Computed values

VSnSe4, sheet
functional: WC
net magnetization: 0.14 μB/atom

rhombohedral NiCoO2 (R-3m, no. 166)
functional: DFT (PBEsol)
remark: doubtful
electronic DOS in a window of about ±0.2 eV centered on the Fermi energy: 0.444 states/eV per atom
Fermi-surface average of vF: 2.290 10⁵ m/s

monoclinic Ag3In4Sn (Pm, no. 6), -1% uniaxial strain along [001]
functional: DFT-LDA
electronic DOS in a window of about ±0.2 eV centered on the Fermi energy: 0.364 states/eV per atom
uniaxial tensile stress (negative in compression): -0.383 GPa

monoclinic In3As2Sb (Cm, no. 8), Cm order with 44% unlike pairs
functional: DFT (PBEsol)
formation enthalpy: -0.13 eV atom⁻¹

cubic Al3BN4 (P-43m, no. 215), +1.2% biaxial strain in the (001) plane
functional: DFT (PBE)
theoretical min. direct gap: 3.219 eV

GeSi6C (Pm), +3% biaxial strain in the (010) plane
functional: DFT (PBEsol)
lattice constant a: 6.570 Å
b lattice parameter: 3.586 Å
cell parameter along the c axis: 6.593 Å
mass density: 2.867 g/cc
average distance from each atom to its closest neighbor: 2.178 Å
shortest C–neighbor distance in the first coordination shell: 2.027 Å

orthorhombic Al2InN3 (Cmc21, no. 36), -1.5% biaxial strain in the (001) plane
functional: HSE06@PBE
theoretical energy band gap: 3.44 eV

monoclinic SiGe5 (P21, no. 4)
functional: DFT (PBEsol)
formation enthalpy: 0.12 eV atom⁻¹

γ'-MoC (P63/mmc), on the lattice of MoN
functional: DFT (PBEsol)
average distance from each atom to its closest neighbor: 2.155 Å
average distance from the C site to its 6 nearest neighbors: 2.162 Å

Cr2CoTl (Fm-3m)
functional: SevenNet-l3i5 (machine-learned potential)
remark: without LO-TO splitting
ω_max(Γ): 231 cm-1

TbIrSi2 (Immm), -3% uniaxial strain along [100], other dimensions held
functional: PET-OMat-S (machine-learned potential)
strain energy per atom: 11.97 meV/atom
uniaxial tensile stress (negative in compression): -7.207 GPa

wurtzite AlP
functional: MACE-MPA-0 (machine-learned potential)
volume per atom: 20.8 Å³ per atom

rhombohedral TlVO3 (R3m, no. 160)
functional: PET-OMat-S (machine-learned potential)
ω_max(Γ) of the simulation cell: 824.2 cm-1

tetragonal Ru4RhCoAl6 (P4mm, no. 99)
functional: PET-OMat-S (machine-learned potential)
volume per atom: 13.2 Å³ per atom

WC-type MoN (P-6m2, no. 187), +3% biaxial strain in the (0001) plane
functional: DFT-LDA
electronic DOS in a window of about ±0.2 eV centered on the Fermi energy: 0.543 states/eV per atom
Fermi-surface average of vF: 6.140 10⁵ m/s
strain energy per atom: 35.94 meV/atom
average in-plane stress (σxx + σyy)/2 (tensile > 0): 19.42 GPa

orthorhombic Sb3O7F (Cmmm, no. 65)
functional: DFT (PBE)
mass density: 6.018 g/cc
average distance from each atom to its closest neighbor: 1.984 Å
lattice constant a: 6.507 Å
b lattice parameter: 10.98 Å
cell parameter along the c axis: 3.833 Å
average Sb-site bond length (first coordination sphere): 2.041 Å

chalcopyrite LiGaTe2
functional: DFT (PBE)
theoretical min. direct gap: 1.626 eV
experiment: band gap = 2.31 eV (chalcopyrite)

hexagonal TaNb4N5 (P-6m2, no. 187)
functional: DFT (PBEsol)
remark: without LO-TO splitting
ω_max(Γ): 622 cm-1

trigonal AuCuAl2 (P-3m1, no. 164)
functional: PET-OMAD-S (machine-learned potential)
wavenumber of the lowest-lying optical phonon at the Brillouin zone centre (negative if imaginary): 99.97 cm-1

orthorhombic In4Ga4Se6TeS (Amm2, no. 38), +2% uniaxial strain along [010]
functional: DFT (PBE)
electronic DOS in a window of about ±0.4 eV centered on the Fermi energy: 0.053 states/eV per atom
strain energy per atom: 0.831 meV/atom
uniaxial tensile stress (negative in compression): 0.536 GPa

tetragonal BiCuSeO (P4/nmm, no. 129)
functional: PET-OMat-S+D3(BJ) (machine-learned potential)
volume per atom: 16.9 Å³ per atom

rhombohedral RbHg2BO3F2 (R32, no. 155)
functional: SevenNet-l3i5 (machine-learned potential)
remark: without LO-TO splitting
ω_max(Γ): 1196 cm-1

PdCuAuBi (F-43m), at 5 GPa
functional: DFT-LDA
electronic DOS in a window of about ±0.2 eV centered on the Fermi energy: 0.253 states/eV per atom
Fermi-surface average of vF: 8.986 10⁵ m/s

cubic Al4SbP3 (P-43m, no. 215), -1% uniaxial strain along [001]
functional: AM05
theoretical min. direct gap: 0.436 eV